Computed values

Gd2CBr2 (P-3m1) | r2SCAN+rVV10 | sliding energy barrier: 1.18 meV Å⁻² | barrier height for layer gliding (at the higher-barrier gap where there are two): 1.18 meV Å⁻²
CsFe2O3F (P6322, No. 182) | GGA-PBE | net magnetic moment μ: 0.00 μB/atom
Sr4V3O10 (I4/mmm, No. 139) | r2SCAN meta-GGA | E_f: -3.04 eV per atom
K2Co3V2O8(OH)2 (C2/m, No. 12) | r2SCAN+U | net magnetic moment μ: 0.00 μB/atom
Tl3W2Cl9 (R3m) | r2SCAN+U | net magnetic moment μ: 0.00 μB/atom
KNbOCl4 (C2, No. 5) | r2SCAN+rVV10 | average volume per atom: 23.6 Å^3/atom
Zr5Bi3 (C2/c) | GGA-PBE | bulk modulus B: 98 GPa
NaRh2As2 (Pnma, No. 62) | r2SCAN+rVV10 | calculated electronic band gap: 0.00 eV
YbHF (P4/nmm, No. 129) | r2SCAN meta-GGA | calculated electronic band gap: 0.57 eV
BiCdS2Cl (Pnma, No. 62) | evGW0 from r2SCAN | minimum direct band gap (evGW0): 3.14 eV
NaB2F7 (P1, No. 1) | r2SCAN meta-GGA | crystallographic density Dx: 2.12 g/cm^3 | energy relative to the most stable decomposition products: 7 meV/atom | cohesive energy: 5.06 eV per atom
Dy3Pd2Si3 (Cmcm, No. 63) | GGA-PBE (remark: 4f moments left out) | net magnetic moment μ: 0.00 μB/atom
Ni2Se (Fm-3m, No. 225) | GGA-PBE | E_f: 0.00 eV per atom
TaSiICl7 (P1, No. 1) | r2SCAN+rVV10 | net magnetic moment μ: 0.00 μB/atom
Tm2CO (R-3m, No. 166), shells: C 2p O 2p | PBE-1/2 on C 2p and O 2p (remark: 4f levels left out) | excess of the least direct gap over the band gap in PBE-1/2 on C 2p and O 2p: 0.16 eV
YCuGe (P-6m2, No. 187) | r2SCAN meta-GGA | crystallographic density Dx: 6.42 g/cm^3 | energy relative to the most stable decomposition products: 42 meV/atom | cohesive energy: 4.69 eV per atom | density of states at the Fermi level: 0.53 per eV per atom
2-manganese tetraphosphide | HSE06 hybrid DFT | calculated minimum vertical gap between the valence and conduction bands: 1.70 eV; vs experiment: MnP4 (monoclinic 8-layer (8L), C2/c): band gap 0.28 eV (single crystal, thermal gap, twice the resistivity activation energy, resistivity vs temperature)
Rb2Sr2Te2O9 (P-3m1) | r2SCANh | calculated minimum vertical gap between the valence and conduction bands: 1.39 eV | calculated band gap including spin-orbit coupling: 1.33 eV | crystallographic density Dx: 5.64 g/cm^3 | energy relative to the most stable decomposition products: 45 meV/atom
Mn3Al2Si4 (C2) | r2SCAN meta-GGA | average volume per atom: 11.9 Å^3/atom
AgPb2BS4 (Amm2, No. 38) | r2SCAN+rVV10 | net magnetic moment μ: 0.00 μB/atom
NaH2BCO5 (P21, No. 4) | r2SCAN+rVV10 | crystallographic density Dx: 2.30 g/cm^3 | energy relative to the most stable decomposition products: 27 meV/atom | cohesive energy: 5.17 eV per atom
CsVP2S7 (C2, No. 5) | GGA-PBE | crystallographic density Dx: 2.57 g/cm^3 | energy relative to the most stable decomposition products: -3 meV/atom | cohesive energy: 3.76 eV per atom
NiPdO3 (R-3) | r2SCAN+U | net magnetic moment μ: 0.00 μB/atom
Na4Co3FeO8 (R-3m, No. 166) | r2SCAN+U | crystallographic density Dx: 4.99 g/cm^3 | energy relative to the most stable decomposition products: 59 meV/atom